Calculated properties

- hexagonal GeC (P6$_{3}$/mmc): N12 (remark: doubtful: it includes the strain energy of another functional's geometry) E$_{form}$ 0.8 eV/atom